Calculated properties

HSE06 ΔSCF on r2SCAN geometries run on a-InGaZnO4 at a low density of 5.24 g/cm³, In atom (neighbours O at 2.04, 2.04, 2.05 and 2.10 Å; nearest metal Ga at 3.04 Å), defect-free, quenched sample 8 (remark: not checked against measurements; a learned potential made the glass) finished: core-level In 3d binding-energy shift (relative to its element's mean in the defect-free film) = 0.04 eV
DFT-HSE06 run on monoclinic HfO2 in P21/c, interstitial Fe, charge +2, spin 2, about Ci symmetry, nucleus: O with 1 Fe at 1.98 Å and 3 Hf at 2.11 to 2.21 Å, 1.98 Å from the atom with the most spin, mean of 2 alike finished: net p spin on the atom (in its PAW sphere) = 0.059 electrons
optB88-vdW//r2SCAN+rVV10 run on bare Ru(0001), RuO4 adsorbed on a full inhibitor layer of acetic acid (bound by AcOH → C2H3O2* + ½ H2; 7.6 per nm²), less one molecule per cell,, 1.57 nm² cell (remark: not checked against measurements; its electronic state is in doubt) finished: molecular adsorption energy (negative if bound) = -3.59 eV
r2SCAN+rVV10 run on Si2N2O (amorphous), reaction Si-O + NH3 → Si-NH2 + H-O of one molecule with one Si-O bond, at one 1.64 Å bond picked as typical, with the attacked Si bonded to 1 O and 3 N, and the leaving O to 2 Si at an angle of 114° to the bond (remark: a learned potential made the glass) finished: theoretical gap of the cell at Γ (before the molecule comes) = 3.21 eV, theoretical gap of the cell at Γ (with the molecule beside it, before it reacts) = 3.25 eV
LAK on r2SCAN geometries run on amorphous In-Ga oxide (In:Ga = 2:1), Ga atom (bonded to 4 O; 3.02 Å from the defect) at interstitial H (charge +1; as a hydroxyl; nearest metals Ga at 2.4 Å, In at 2.7 Å, Ga at 2.8 Å, Ga at 3.0 Å and In at 3.2 Å) (remark: such values missed their lab check; a learned potential made the glass) finished: quadrupole coupling C_Q of ⁷¹Ga = 10.3 MHz
DFT (LDA) run on rock-salt-structured MgO with Mg-site Be substitution (4 in 16 f.u.), one quasi-random cell, (111) film clamped to the lattice of VN, space group P1, pseudocubic axes a ≤ b ≤ c (remark: the same calculation in PBEsol on the r2SCAN+rVV10 structure missed its lab check; for one orientation of the dopants) finished: optical permittivity along a = 3.14, optical permittivity along b = 3.13, optical permittivity along c = 3.14
HSE06 + Boltzmann transport with a constant relaxation time run on Chevrel-type CdMo6S8, r2SCAN structure (remark: the same calculation in r2SCAN missed its lab check on Hall coefficients for a constant mean free path) finished: ordinary weak-field Hall coefficient at 295 K (negative if electron-like) (field along a) = 2.94 ×10⁻¹⁰ m³/C, ordinary weak-field Hall coefficient at 295 K (negative if electron-like) (field along c) = -6.98 ×10⁻¹⁰ m³/C, ordinary weak-field Hall coefficient at 295 K (negative if electron-like) (averaged over directions) = -0.369 ×10⁻¹⁰ m³/C
HSE06 on r2SCAN geometries run on amorphous In-Zn-O with In:Zn = 1:1, O atom (bonded to 3 In and 1 Zn; 3.91 Å from the defect) at interstitial H (charge +1; as a hydroxyl; nearest metals Zn at 2.4 Å, In at 2.5 Å, Zn at 2.6 Å, In at 2.7 Å and Zn at 2.7 Å) (remark: such values missed their lab check; a learned potential made the glass; includes a lasting rearrangement of the glass) finished: quadrupole coupling C_Q of ¹⁷O = -2.13 MHz
DFT-r2SCAN run on magnesium atom replacing aluminum at the Σ3 [1-10](112) symmetric tilt grain boundary in NiAl of CsCl type, one solute atom per 0.80 nm² (remark: not checked against measurements) finished: segregation energy from a substitutional site in bulk NiAl (negative if bound) (most stable site) = -0.11 eV
HSE06 on r2SCAN geometries run on gallium(III) nitride in P63mc, γ-line for a rigid shift of 1/3[-12-10] on the (10-10) plane, between atomic planes 1.84 Å apart, with 2×10²⁰ free holes per cm³ (remark: not checked against measurements) finished: unstable stacking fault energy (relaxed only along the normal) = 2587 mJ/m²
LAK on r2SCAN geometries run on amorphous Ga-Zn-O with Ga:Zn = 1:1, Ga atom (neighbours O at 1.83, 1.84, 1.85 and 1.87 Å; nearest metal Ga at 3.06 Å; 4.98 Å from the defect) at an O vacancy holding one H (charge 0; as H on metal; the missing O was bonded to 2 Ga and 1 Zn; nearest metals Zn at 1.8 Å, Ga at 1.9 Å, Ga at 2.1 Å, Zn at 3.4 Å and Ga at 3.5 Å) (remark: not checked against measurements; a learned potential made the glass; the isotropic part lacks core polarization; this form is never the stable one in HSE06) finished: isotropic ⁶⁹Ga hyperfine coupling = 61.6 MHz, principal ⁶⁹Ga hyperfine value (smallest in size) = 58.9 MHz, principal ⁶⁹Ga hyperfine value (middle in size) = 59.3 MHz, principal ⁶⁹Ga hyperfine value (largest in size) = 66.5 MHz
optB88-vdW//rev-vdW-DF2 run on reaction SiOCH3* → CH3O* + Si* on Si-terminated HfSi(210) (axes b < c < a) (remark: not checked against measurements) finished: reaction energy (each species adsorbed separately) = -0.21 eV